{"formula": "orthorhombic InAu₁₂Sb₃", "sg": "Fmm2", "xc": "HSE03", "remark": "doubtful: it includes the strain energy of another functional's geometry", "energy of mixing from Au3In and Au3Sb in the Pmmn structure [meV/atom]": -5.445}
{"formula": "orthorhombic InAu₆Sb", "sg": "Pmm2", "xc": "LDA", "remark": "doubtful: it includes the strain energy of another functional's geometry", "energy of mixing from Au3In and Au3Sb in the Pmmn structure [meV/atom]": -12.77}